Within HSE06-D3(BJ)//r2SCAN+rVV10, the reaction O-H* + Ti(NMe2)4 → O-Ti(NMe2)3* + HNMe2 (Ti(NMe2)4 = tetrakis(dimethylamido)titanium) at a full inhibitor layer of acetic acid (bound by AcOH + OH* → C2H3O2* + H2O; 3.4 per nm²), less one molecule per cell, on OH-terminated amorphous SiO2 (4.1 OH nm⁻²) (surface cell area 1.45 nm²) (remark: not checked against measurements; from a constrained structure, not a true saddle; one patch of a glass that a learned potential made; the slab has a lower form) is found to have a ΔETS (vs. separated reactants) of -0.70 eV, a barrier height measured from the adsorbed state of 0.16 eV and a change in transition-state energy on inhibition, inhibited minus uninhibited, most favourable site on each surface of 0.64 eV.